Simulation summary

At the r2SCAN+U level, As3GdMn3Na3O15 [P6_3/m] shows an enthalpy of formation of -2.10 eV atom⁻¹. At the r2SCAN+rVV10 level, Ba3Pt2Sb4 [C2/m] shows an enthalpy of formation of -1.03 eV atom⁻¹. At the r2SCAN level, CSSc4 [C2/m] shows an enthalpy of formation of -0.97 eV atom⁻¹. At the r2SCAN level, Ge4LaSr [I-4m2] shows an enthalpy of formation of -0.65 eV atom⁻¹. At the r2SCAN level, Ba2LaRh [R3m] shows an enthalpy of formation of -0.31 eV atom⁻¹. According to r2SCAN+rVV10, Ba5I5Rh [C2/m] has an enthalpy of formation of -1.49 eV atom⁻¹. According to r2SCAN, CrV15 [Cmmm] has an enthalpy of formation of 0.01 eV atom⁻¹. At the r2SCAN level, Ag2Au3Sb [Cmmm] shows an enthalpy of formation of 0.02 eV atom⁻¹. According to r2SCAN+rVV10, Ba2Au3InSb4 [P-4m2] has an enthalpy of formation of -0.63 eV atom⁻¹. At the r2SCAN+rVV10 level, Cl6InRbSr [P-31c] shows an enthalpy of formation of -2.12 eV atom⁻¹. According to r2SCAN, Al3Hf2Mo [R-3m] has an enthalpy of formation of -0.45 eV atom⁻¹. According to r2SCAN+rVV10, C8H6AgN3 [P21/c] has an enthalpy of formation of 0.06 eV atom⁻¹. At the r2SCAN level, Pd2PtTi3 [P4/mmm] shows an enthalpy of formation of -0.69 eV atom⁻¹. According to r2SCAN, Cu2Mg3Sr2 [C2/m] has an enthalpy of formation of -0.06 eV atom⁻¹. According to r2SCAN, Nb2Ni4Zn3 [P-3m1] has an enthalpy of formation of -0.18 eV atom⁻¹. At the r2SCAN level, Nb2Pd9Bi [P4/mmm] shows an enthalpy of formation of -0.32 eV atom⁻¹.